Simulation summary

crystal & symmetry & system & theory & remark & specific surface energy [J m-2] \\
\hline
RbAuO2 & Cmcm & (100) surface, 4.7 Å film & PBE & doubtful: it includes the strain energy of another functional's geometry & 0.18 \\
(010) orthorhombic Ga$_3$As$_2$Sb surface & Imm2, No. 44 & 18.5-Å-thick slab & PW91 & doubtful: it includes the strain energy of another functional's geometry & 0.59 \\
(10-10) hexagonal VN surface & P6$_3$/mmc, No. 194 & 9.5-Å-thick slab & r2SCAN & doubtful: it includes the strain energy of another functional's geometry & 2.29 \\
(110) orthorhombic SnHfS$_4$ surface & Imma, No. 74 & 10.2-Å-thick slab & PBE & doubtful: it includes the strain energy of another functional's geometry & 0.34 \\
Ti2PBr & P-6m2 & (11-20) surface, 8.4 Å film & vdW-DF2 & doubtful: it includes the strain energy of another functional's geometry & 0.93 \\
(001) monoclinic ZnSiO$_3$ surface & C2/m, No. 12 & 16.6-Å-thick slab & MACE-MPA-0 (machine-learned potential) & - & 0.67 \\
(110) MoPt2-type Ni$_2$V surface & - & 10.2-Å-thick slab & optB86b-vdW & doubtful: it includes the strain energy of another functional's geometry & 2.60 \\
(111) cubic In$_3$La surface & Pm-3m, No. 221 & 8.2-Å-thick slab & PBEsol & - & 0.87 \\
(100) tetragonal SnInCu$_2$Au$_2$ surface & I4mm, No. 107 & 4.0-Å-thick slab & PBE & doubtful: it includes the strain energy of another functional's geometry & 0.76 \\
(100) tetragonal Li$_2$KPS$_4$ surface & I-42m, No. 121 & 6.5-Å-thick slab & PBE & - & 0.21 \\
(101) tetragonal Pb$_2$Pd surface & I4/mcm, No. 140 & 11.3-Å-thick slab & r2SCAN+SOC & doubtful: it includes the strain energy of another functional's geometry & 0.51 \\
(11-20) hexagonal ZrBeB surface & P-6m2, No. 187 & 8.5-Å-thick slab & PBEsol & - & 3.14 \\